DFT results

Within PBEsol at r2SCAN's lattice, the complex formed by the La vacancy and substitutional Si on the La site in A-lanthanum oxide (charge state -2, C1 symmetry, close to Cs) is found to have a mean separation of the defect's silicon atom from 4 neighbouring oxygen atoms of 1.668 angstrom.